{"formula": "AuCu2Sn", "sg": "Amm2", "xc": "PBE", "average DOS within approximately ±0.4 eV of the Fermi level [states/eV per atom]": 0.307}
{"formula": "C (carbon)", "sg": "R-3m", "case": "sheet, 1 layer", "measured": "C (graphene): work function 4.5 eV (monolayer, neutral graphene)", "xc": "HSE06", "remark": "doubtful", "vacuum work function [eV]": 4.29}
{"formula": "Bi2VAsO8", "sg": "C2", "case": "Pb incorporated on the Bi sublattice (Pb_Bi) (site 2 of 2), 1 in 4", "xc": "r2SCAN", "theoretical largest gap near EF [eV]": 2.017, "theoretical gap between the highest occupied and lowest unoccupied levels [eV]": 0.000}
{"formula": "Mg2Ni3P", "sg": "R-3m", "case": "neutral antisite P on the Mg sublattice (P_Mg), 24-atom cell, from the pure elements", "xc": "PBEsol", "remark": "doubtful: it includes the strain energy of another functional's geometry", "energy of formation [eV]": 0.86}